Computed values

ordered Hf$_{0.25}$Zr$_{0.75}$O$_{2}$ (P$\bar{4}$2m) was studied in PET-OMat-S (machine-learned potential), where its mean atomic volume equals 11 Å³/atom.
2H-SnS2 (P-3m1) (+2% uniaxial strain along [1-100]) was studied in PBEsol+D3, where its strain energy equals 3.132 meV atom⁻¹ and its σ$_{uniaxial}$ (tensile > 0) equals 2.301 GPa.
Within MACE-MPA-0 (machine-learned potential), TiZr$_{2}$O$_{6}$ (Immm) (pressurized to 6 GPa) is found to have a lowest ω$_{opt}$(Γ) (< 0 if imaginary) of -115.5 cm-1.
α-quartz silica was studied in HSE03, where its computed electronic band gap equals 7.3 eV. When it is measured, the band gap is 9.0 eV (quartz, approximate).
HfPtS$_{2}$Se$_{2}$ (P3m1) was studied in HSE06@PBE, where its computed direct gap E$_{g}$,dir equals 1.861 eV.
In$_{2}$GaP$_{2}$As (P3m1) was studied in HSE06+D3(BJ), where its computed direct gap E$_{g}$,dir equals 1.001 eV.
beta-tin (under uniaxial strain of -1.6% in the [110] direction) was studied in PBE, where its lowest ω$_{opt}$(Γ) (< 0 if imaginary) equals 44.16 cm-1.
Within r2SCAN, ordered W$_{0.25}$Mo$_{0.75}$N (P6$_{3}$mc) (biaxially strained by -1% in the (0001) plane) is found to have a relative change in the (0001) interplanar spacing of 0.625 %.